Computed values

amorphous InGaZnO4, In atom (bonded to 6 O at 2.12 to 2.26 Å), defect-free, quenched sample 3 by LAK on r2SCAN geometries (remark: such values missed their lab check, which had only other elements; a learned potential made the glass) => ¹¹⁵In C_Q -206 MHz